Within rev-vdW-DF2, Sb substituting for Te (next to 3 W) in WTiTe4 [P-6m2] (1 in 16) is found to have an electronic DOS in a window of about ±0.4 eV centered on the Fermi energy of 0.580 states/eV per atom.